r²SCAN gives Y2LuNi3In3 in Amm2 an average distance d_avg from Lu to the 11 nearest atoms of 3.064 Å.